DFT results

formula & space group & system & functional & remark & ΔH$_{f}$ [eV atom⁻¹] \\
\hline
ZrSe$_{2}$ & P6$_{3}$/mmc, No. 194 & nanosheet, 1 layer & PET-MAD-S 1.6 (machine-learned potential) & doubtful: it includes the strain energy of another functional's geometry & -1.40 \\
Cd2AlGa3Se8 & C2 & - & TPSS & doubtful: it includes the strain energy of another functional's geometry & -0.68 \\